Simulation summary

When a copper dopant on a cobalt site (Cu_Co) in melilite-type Sr2CoGe2O7 (1-in-4 replacement) is calculated with DD-r2SCANH (remark: doubtful), the calculated widest gap in the density of states around EF is 2.847 eV.
We ran DFT (PBEsol) on RbTbS2 (No. 166) and found that its net spin moment is 1.50 μB per atom.
When Zr3SSe3Te2 (No. 8) is calculated with PET-OMat-S (machine-learned potential) (remark: doubtful: it includes the strain energy of another functional's geometry), the E_f is -1.23 eV/atom.
We ran SevenNet-0 (machine-learned potential) on a nickel dopant on a tungsten site (Ni_W) in 2H-tungsten(IV) telluride (No. 194) (1-in-8 replacement) (remark: doubtful: it includes the strain energy of another functional's geometry) and found that its ΔE_sub is 0.19 eV.
We ran DFT (r2SCAN) on a thallium dopant on an aluminum site (Tl_Al) in AuAl (No. 62) (x_Tl = 6.25%) and found that its density of electronic states g(E) within roughly 0.4 eV on either side of the Fermi level is 0.237 states/eV per atom.
We ran DFT (r2SCAN) on TiAl3N4(1 0 0) (No. 139) (film thickness 6.2 Å) and found that its mean nearest-neighbour distance is 2.005 Å, its extent of the slab's atomic coordinates along the surface normal is 4.288 Å and its shortest interatomic distance is 1.977 Å.
We ran DFT (LDA) on Sn4S7Te (No. 6) and found that its density of electronic states g(E) within roughly 0.4 eV on either side of the Fermi level is 0.122 states/eV per atom.
We ran hybrid DFT (HSE06) on MgRuIn2(0 1 0) (No. 63) (film thickness 10.5 Å) and found that its workfunction is 3.03 eV.
When KMo2O2Cl7 (C2/c) is calculated with TM, the calculated widest gap in the density of states around EF is 1.156 eV and the calculated highest occupied to lowest unoccupied eigenvalue gap is 1.156 eV.
When Ti5VC3 (No. 65) is calculated with DFT (PBEsol), the density of electronic states g(E) within roughly 0.4 eV on either side of the Fermi level is 0.650 states/eV per atom.
When a neutral barium antisite on the strontium site (Ba_Sr) in Ba2SrZn2Ga2 (No. 166) (pure-element reservoirs, 28-atom supercell) is calculated with r2SCAN+rVV10, the E_f is 0.24 eV.
When the (100) surface of In2AlAs3 (C2) (12.6 Å film) is calculated with HSE12, the calculated bandgap is 1.82 eV.
We ran HSE12s on ScCoSn4 (No. 69) and found that its density of electronic states g(E) within roughly 0.4 eV on either side of the Fermi level is 0.369 states/eV per atom.
When SbSeCl (No. 11) is calculated with rVV10, the conduction-band effective mass is 0.28 m_e.
When a nitrogen dopant on a carbon site (N_C) (site 5 of 6) in TiMo3Si2C6 (No. 156) (1-in-24 replacement) is calculated with optB88-vdW (remark: doubtful: it includes the strain energy of another functional's geometry), the ΔE_sub is -1.52 eV.
When the (0 0 1) facet of manganese disilicide (MnSi2) (No. 139) (film thickness 14.6 Å) is calculated with LDA (VWN) (remark: doubtful: the run may have ended in a false, metastable or unconverged electronic or spin state), the net spin moment is 0.00 μB per atom.
We ran DFT (LDA) on a neutral scandium vacancy defect (Vac_Sc) (next to 1 Al, 7 Mg and 6 Sc) in Mg5Sc6Al (No. 65) (pure-element reservoirs, 36-atom supercell) (remark: doubtful: it includes the strain energy of another functional's geometry) and found that its E_f is 1.42 eV.
We ran DFT (PBEsol) on an iridium dopant on an aluminum site (Ir_Al) in aluminium arsenide (AlAs) (1-in-27 replacement) (remark: doubtful) and found that its net magnetic moment of the simulation cell (spin only) is 0.248 Bohr magnetons and its largest on-site spin moment is 0.075 Bohr magnetons.
When Rh4CoGa5(1 1 0) (No. 123) (film thickness 8.4 Å) is calculated with DFT (PBEsol), the density of electronic states g(E) within roughly 0.2 eV on either side of the Fermi level is 0.514 states/eV per atom, the spin polarisation of the electronic states near the Fermi level is -10.89 % and the largest on-site spin moment is 0.197 Bohr magnetons.
When a neutral potassium vacancy defect (Vac_K) (next to 4 Bi, 3 K, 3 Na and 1 Rb) in RbK3Na2Bi2 (No. 156) (pure-element reservoirs, 32-atom supercell) is calculated with DFT (PBEsol), the E_f is 1.19 eV.
When a (101)-oriented film of NbPd (~9 Å thick ({111} of the parent cubic lattice), outermost Nb replaced by Mn) is calculated with PBEsol+SOC, the density of electronic states g(E) within roughly 0.2 eV on either side of the Fermi level is 0.950 states/eV per atom, the largest on-site spin moment is 3.858 Bohr magnetons and the maximum absolute local orbital moment is 0.009 Bohr magnetons.
We ran r2SCAN+SOC on a molybdenum dopant on a tantalum site (Mo_Ta) (next to 3 Ge, 5 Si, 2 Ta and 2 Ti) in Ta2Ti6Si5Ge3 (No. 6) (1-in-4 replacement) and found that its density of electronic states g(E) within roughly 0.4 eV on either side of the Fermi level is 0.551 states/eV per atom.
We ran MACE-MPA-0 (machine-learned potential) on Y4SnC2Bi (P-6m2) and found that its minimum optical phonon frequency ω_min at the Γ point (imaginary modes negative) is 33.77 cm^-1.
We ran DFT (PBEsol) on a neutral antimony antisite on the gallium site (Sb_Ga) (next to 1 P and 3 Sb) in Ga3Al2P2Sb3 (No. 160) (pure-element reservoirs, 30-atom supercell) and found that its E_f is 2.02 eV.
When MoCu3Se4 (P-43m) is calculated with DFT (r2SCAN), the cell parameter a is 5.606 Å.
When Al5P3Sb2(1 0 0) (No. 44) (film thickness 8.1 Å) is calculated with DFT (r2SCAN), the electron affinity (EA) is 4.13 eV.
When MgTiIrGa (No. 216) is calculated with DFT (r2SCAN), the cell volume per atom is 14.9 Å³ per atom.
We ran DFT (r2SCAN) on a neutral fluorine vacancy defect (Vac_F) in K2AgCuF6 (No. 139) (periodic cell with 30 atoms) and found that its average displacement of first-nearest-neighbor atoms away from the defect site is -0.106 Å and its maximum host-atom displacement is 0.247 Å.
When a neutral native oxygen interstitial (O_i) in strontium aluminum niobate (Sr2AlNbO6) (No. 87) (periodic cell with 40 atoms) is calculated with hybrid DFT (HSE06), the calculated widest gap in the density of states around EF is 4.568 eV and the calculated highest occupied to lowest unoccupied eigenvalue gap is 4.568 eV.
We ran rVV10 on an oxygen dopant on a chlorine site (O_Cl) in ThSe2Cl2 (No. 12) (1-in-12 replacement) and found that its net magnetic moment of the simulation cell (spin only) is 1 Bohr magnetons and its largest on-site spin moment is 0.085 Bohr magnetons.
We ran DFT (r2SCAN) on a phosphorus dopant on a selenium site (P_Se) (next to 2 Mo and 1 Zr) in a sheet of ZrMoSe4 (1-in-24 replacement) (remark: doubtful: the result may have an error that comes from the set-up or the analysis) and found that its mean dopant–neighbour distance over the 3 closest atoms is 2.384 Å.
We ran DFT (PBEsol) on Fe substituting for Co (12-fold site) in La2YCo9 (C2/m) (1 in 27) and found that its cell parameter a is 8.530 Å, its cell length b is 4.914 Å, its c-axis length is 8.699 Å, its mean dopant–neighbour distance over the 12 closest atoms is 2.765 Å and its ΔV_atom/V_atom is 0.269 %.